Mg3O2Se (Cc, monoclinic) was studied in HSE, where its calculated band gap Eg equals 2.88 eV.
SiPdGe (P-62m) was studied in HSE, where its calculated band gap Eg equals 0.00 eV.
Within GGA-PBEsol, CsRbOsO2F4 (Cm, monoclinic) ((001) biaxial strain, ε = +3%) is found to have a calculated band gap Eg of 1.22 eV.
Within DSH, AuHSe (Aem2, orthorhombic) is found to have a calculated band gap Eg of 2.50 eV.